With r2SCAN, we obtain for an O atom (bonded to 3 In and 1 Zn; to 3 In without the defect; 3.69 Å from the defect) at an O vacancy holding one H (charge -1; as H on metal; the missing O was bonded to 1 In, 1 Ga and 2 Zn; nearest metals Zn at 1.6 Å, Zn at 1.9 Å, Ga at 2.2 Å, In at 2.6 Å and Ga at 3.0 Å) in a-InGaZnO4 obtained at a quenching rate of 3 K ps⁻¹ (remark: such values missed their lab check; a learned potential made the glass; metals trap two of the electrons, and in HSE06 such forms are almost never as stable as charge +1) an oxygen-17 quadrupolar coupling C_Q of 2.02 MHz and a quadrupolar asymmetry parameter η_Q of 0.83.